Computed values

PET-OMat-S (machine-learned potential) gives monoclinic CoNiPt6Si8 (Cm, monoclinic) a transverse speed of sound in a polycrystal of 2.518 km/s and an elastic Debye temperature of 344.9 K. r2SCAN meta-GGA predicts that a neutral missing O atom (Va_O) (site 4 of 8) in monoclinic HfTi2VO8 (Pm, monoclinic) (24-atom cell) has a net spin moment of the cell of 4 μB and a largest spin moment on one atom of 1.315 μB.